{"compound": "trigonal CrWTa2P4", "space_group": "P3m1, No. 156", "method": "DFT (PBEsol)", "DOS near EF (about ±0.2 eV) [states/eV per atom]": 0.509}
{"compound": "tetragonal RuTiLa2O6", "space_group": "P4/mmm, No. 123", "method": "DFT-LDA", "DOS near EF (about ±0.2 eV) [states/eV per atom]": 0.269}